* orthorhombic MoP₂ (010)/hexagonal AlN (101̄0) interface: r²SCAN+rVV10 (remark: this method failed a lab check: work of separation) ideal work of separation (W_sep) 1.77 J m⁻²
* W (110)/polar orthorhombic hafnia-type HfO₂ (100) interface: r²SCAN+rVV10 (remark: this method failed a lab check: a work of adhesion's change between two substrates) separation work 2.09 J m⁻², W_adh (upper limit 2 × metal surface energy) 2.09 J m⁻², θc 118 deg
* Fm-3m YH2(111) on Fm-3m Pt(111): r²SCAN+rVV10 ideal work of separation (W_sep) 3.67 J m⁻², minimum atom–atom distance between film and substrate 1.69 Å, contact potential difference Φ(film) − Φ(substrate) -2.96 eV
* cubic BaF₂ (111)/hexagonal WSe₂ (0001) interface: r²SCAN+rVV10 ideal work of separation (W_sep) 0.269 J m⁻², minimum atom–atom distance between film and substrate 3.03 Å, potential step due to the interface dipole 1.04e-05 eV